Calculated properties

At the r²SCAN+rVV10 on r²SCAN geometries level, (10-10) cleavage through a layer of substitutional B on N sites in tantalum nitride (TaN) in P-6m2 (WC-type structure, 2.95 B per nm² or 1 per 4 primitive cells of the plane, neutral cell, cut between atomic planes 1.70 Å apart, with N outermost on one side and Ta on the other) (remark: not checked against measurements; r2SCAN probably overstates the clean faces' magnetism; the clean faces are a reconstruction, which may need heat to form) shows a segregation energy per B atom from the bulk to the relaxed fracture surface (negative for an embrittler) of -0.10 eV, a relative change in relaxed work of separation with respect to the pure crystal of -0.9 % and a Griffith work of fracture after relaxation (both fracture surfaces together) of 4.89 J m⁻².